With r2SCAN molecular dynamics, we obtain for the recoil ejection of SiCl(NH2) from the surface of HCl-modified (3.4 nm⁻²) reconstructed a-Si₃N₄ surface with NH₂ and NH (single trajectory, recoil energy 17.62 eV, whole SiCl(NH₂) group kicked along the outward surface normal, 2 Si–N bonds to the surface, group's Si atom 1.89 Å below the topmost atom, 1.16 nm² cell, 0 K) (remark: a learned potential made the glass) an out-of-plane translational kinetic energy of the SiCl(NH₂) group at time 8.23 fs of 15.16 eV, an out-of-plane translational kinetic energy of the SiCl(NH₂) group at time 16.82 fs of 11.29 eV, an out-of-plane translational kinetic energy of the SiCl(NH₂) group at time 27.31 fs of 7.44 eV, an out-of-plane translational kinetic energy of the SiCl(NH₂) group at time 40.81 fs of 4.80 eV, an out-of-plane translational kinetic energy of the SiCl(NH₂) group at time 56.99 fs of 3.61 eV and an out-of-plane translational kinetic energy of the SiCl(NH₂) group at time 74.47 fs of 3.35 eV.